crystal; symmetry; system; theory; resistivity at 300 K of a square wire 8 nm wide in r2SCAN, with any correction for spin-orbit coupling [μΩ cm]
Sc2TcAg; P4/mmm, tetragonal; spin-orbit: if heavy; DFT-r2SCAN; 13.8
Nb3Be2Ge2; Immm; spin-orbit: if heavy; DFT-r2SCAN; 40.7